crystal & symmetry & functional & average distance between Cs and its 7 nearest neighbours [Å] \\
\hline
CsKPO3F & Pnma & r2SCAN meta-GGA & 3.099 \\